Mg3MoO6 (R3); r2SCAN, Reuss's bound at 300 K; Reuss bulk modulus at 300 K by r2SCAN: 140.2 GPa
CsReO4 (P213); PBE0; electronic permittivity: 2.25; lowest optical vibration at Γ: -17 cm⁻¹; highest vibration at Γ, with the longitudinal shift: 1036 cm⁻¹
Ni4CoO8 (R-3m); r2SCAN+U; largest atomic moment: 2.60 μB; magnetisation: 0.09 T; lead of parallel spins over the best other order: -107 meV per magnetic atom
Ni5MnTi2O12 (R3); r2SCAN+U; volume: 9.7 Å³/atom
CoMn4O5 (Ima2), temperature: 300; Boltzmann equation in PET-OMat, on a structure that the potential relaxed and DFT didn't; mean lattice thermal conductivity at 300 K by the Boltzmann equation in a learned potential: 6.25 W/(m K); lattice thermal conductivity in its best direction at 300 K by the Boltzmann equation in a learned potential: 8.31 W/(m K); lattice thermal conductivity in its worst direction at 300 K by the Boltzmann equation in a learned potential: 4.55 W/(m K); ratio of the best direction's lattice thermal conductivity to the worst's at 300 K by the Boltzmann equation in a learned potential: 1.83; mean lattice thermal conductivity with one isotope of each element at 300 K by the Boltzmann equation in a learned potential: 6.25 W/(m K); mean width of the phonons, as a share of their frequency, at 300 K by the Boltzmann equation in a learned potential: 1.86 %
YMgCo4 (F-43m); r2SCAN; theoretical band gap: 0.00 eV
Mg4NiO5 (R-3m); r2SCAN+U; bulk modulus: 174 GPa
Yb2Au3Al5 (Cmc21); r2SCAN; volume: 18.8 Å³/atom
LaY3O6 (Ia-3); DD-r2SCANH with spin-orbit coupling; theoretical band gap: 6.53 eV
ZnGa2GeN4 (I-4); a fit to the RPA's screening (on r2SCAN's bands); inverse range of the screening: 1.43 Å⁻¹
K2BaAs6 (Pa-3); HSE06; theoretical band gap: 0.70 eV
Sn5S6 (C2/m); r2SCAN+rVV10; shear modulus: 22 GPa; Young's modulus: 56 GPa
Ta2V4O9 (P-3c1); r2SCAN; formation energy: -2.68 eV/atom
Ta2VRe2 (I4mm); r2SCAN; density: 16.73 g/cm³; energy above competing phases: 20 meV/atom; cohesive energy: 7.48 eV/atom; states at Fermi level: 0.27 per eV per atom
Sn2TeS (Pmn21); HSE06; formation energy: -0.32 eV/atom
Ti8C7 (Fm-3m); r2SCAN; volume: 10.8 Å³/atom
InGa (P4/mmm), (100) face; r2SCAN+rVV10; surface energy: 0.57 J/m2
FeAl(BO3)2 (R-3), temperature: 300, grain: 20, mass of: Al, mass: 55.9; Boltzmann equation in r2SCAN+U, with Al's mass set to 55.9 (remark: without scattering by spins); lattice thermal conductivity along b at 300 K by the Boltzmann equation in r2SCAN+U, with one element's mass changed: 20.50 W/(m K); lattice thermal conductivity along c at 300 K by the Boltzmann equation in r2SCAN+U, with one element's mass changed: 17.56 W/(m K); mean lattice thermal conductivity in grains of 20 nm at 300 K by the Boltzmann equation in r2SCAN+U, with one element's mass changed: 7.47 W/(m K)
CuFe2Se3 (Pnma), gap: HSE06, wavelength: 193, period: 100, width: 30, height: 150; an index that was given by hand (remark: with an index that was given by hand); wire-grid extinction ratio at 193 nm: 52.9 dB; wire-grid transmittance at 193 nm: 28 %; film's refractive index n at 193 nm: 2.23; film's extinction coefficient k at 193 nm: 1.15
Cs2BeSnTe4 (C2/c), temperature: 300; Boltzmann equation in PET-MAD, on a structure that the potential relaxed and DFT didn't; share of the lattice thermal conductivity that is tunnelling between modes at 300 K by the Boltzmann equation in a learned potential: 28.00 %; share of the heat-carrying phonons' scattering that is by four-phonon collisions at 300 K by the Boltzmann equation in a learned potential: 9.9 %; free path beyond which half of the heat is carried at 300 K by the Boltzmann equation in a learned potential: 16.5 nm; lattice thermal conductivity along a at 300 K by the Boltzmann equation in a learned potential: 0.39 W/(m K); lattice thermal conductivity along b at 300 K by the Boltzmann equation in a learned potential: 0.44 W/(m K); lattice thermal conductivity along c at 300 K by the Boltzmann equation in a learned potential: 0.22 W/(m K)
CaAu (Pm-3m); r2SCAN; density: 8.42 g/cm³; energy above competing phases: 37 meV/atom; cohesive energy: 3.56 eV/atom; states at Fermi level: 0.70 per eV per atom
ZrNiAl2 (Cmcm), (021) face, spin polarisation off; r2SCAN+rVV10; surface energy: 2.13 J/m2
Bi3Rh3O11 (Pn-3); r2SCAN (remark: the magnetic order is undecided); net magnetic moment: 0.00 μB/atom
FeCu (P4/mmm), double counting: fixed, bands: r2scan, kelvin: 600; r2SCAN+DMFT at 600 K with a fixed double counting; resistivity's change with a tenth of the assumed scattering rate: 7 %; paramagnet's power factor at 600 K by DMFT: 0.0 μW/(cm K²); paramagnet's electronic thermal conductivity at 600 K by DMFT: 13.9 W/(m K)